DFT results

According to r2SCAN+rVV10, AgBiS2 in P4/mmm has a K0 of 78 GPa.
According to r2SCAN meta-GGA, a neutral O vacancy in ZnGeTeO6 in P312 has a change in net magnetic moment per vacancy of 0.00 Bohr magnetons.
At the r2SCAN meta-GGA level, WC-type NbN in P-6m2 shows a magnetic moment of 0.00 μ_B/atom.
According to r2SCAN meta-GGA, LiHf2ZrRu2Ir3Al2Si in Imm2 has a mean atomic volume of 15.2 Å^3/atom.
According to r2SCAN+rVV10, SbSe2 in P-3m1 has a formation energy from the elements of -0.18 eV atom⁻¹.
According to r2SCAN meta-GGA, Tl4Ti3O8 in P-3m1 has a magnetic moment of 0.00 μ_B/atom.
According to r2SCAN meta-GGA, antifluorite Li2S in Fm-3m has a magnetic moment of 0.00 μ_B/atom.
According to HSE06 hybrid DFT, Zn2Ni11O13 in Immm has a calculated electronic band gap of 4.15 eV.